First-principles data

When SrSeO4 (I41/amd) is calculated with evGW@r2SCAN, the calculated direct band gap is 8.101 eV.

When L10 NiFe (+1% biaxial strain in the (110) plane) is calculated with EAM (force field) (remark: without LO-TO splitting), the highest Γ-point phonon frequency is 483 cm^-1.

We ran SevenNet-0 (machine-learned potential) on PdCo2Sn4 (R-3m) and found that its C44 is 43.96 GPa, its Poisson's ratio (Voigt–Reuss–Hill average) is 0.372, its polycrystalline longitudinal elastic wave velocity v_l is 4.303 km s⁻¹, its speed of sound (shear waves, polycrystal) is 1.944 km s⁻¹ and its Debye temperature derived from elastic moduli is 242.8 K.

We ran PET-OMat-S (machine-learned potential) on K3RbBeP2 (R3m) and found that its speed of sound (shear waves, polycrystal) is 2.099 km s⁻¹ and its Debye temperature derived from elastic moduli is 215.5 K.

When YIn3GaN5 (R3m) (on the lattice of ScIn3GaN5) is calculated with DFT-PBEsol, the calculated direct band gap is 0.468 eV.

We ran DFT-PBEsol on ZnTiO3 (Cmc21) (-1.5% uniaxial strain along [010]) and found that its mean atomic volume is 10.4 Å3/atom.

When HfWS2Te2 (P-6m2) is calculated with DFT (LDA) (remark: without LO-TO splitting), the highest Γ-point phonon frequency is 369 cm^-1.

We ran DFT-PBEsol on Cr4IrRh3 (I4/mmm) and found that its speed of sound (shear waves, polycrystal) is 3.850 km s⁻¹ and its Debye temperature derived from elastic moduli is 548.8 K.

When InAl3N4 (P3m1) (+2.4% biaxial strain in the (0001) plane) is calculated with DFT-r2SCAN, the calculated band gap E_g is 1.97 eV.

When PtPdSe4 (C2/m) (+0.75% biaxial strain in the (100) plane) is calculated with r2SCAN+D3(BJ) (remark: without LO-TO splitting), the highest Γ-point phonon frequency is 231 cm^-1.

We ran DFT-HSE06 on rutile (TiO2) and found that its softest optical mode frequency at q = 0 (negative if unstable) is 76.37 cm^-1.

When O1-NiO2 (+1.2% shear strain between [1-100] and [0001]) is calculated with DFT (LDA) (remark: doubtful: it relaxed to a cell whose proportions differ from the given one's by over 8%), the softest optical mode frequency at q = 0 (negative if unstable) is 512.3 cm^-1.